We ran r²SCAN+rVV10 on interstitial tantalum in Bi3SbTe6 (R-3m, #166) (chemically ordered alloy) (remark: this charge state isn't settled) and found that its minimum Ta–Te interatomic distance in charge state +3 is 2.69 Å and its minimum Ta–Te interatomic distance in charge state +2 is 2.76 Å.